Computed values

OH-terminated m-HfO$_{2}$(001) (7.6 bridging OH nm⁻²), surface Hf atom (bonded to 6 O, and to N of the adsorbate; 1.0 Å below the adsorbate-free surface's top heavy atom) beside reacted Hf(NMe2)4 (turned into C8H25HfN4 (with H from the slab, on Hf and O)), surface coverage 0.95 nm⁻² by r2SCAN+rVV10 (remark: other products may be lower) -> minimum Hf–O bond length 2.03 Å, longest Hf–O bond length 2.25 Å, surface–adsorbate Hf–N bond length 2.40 Å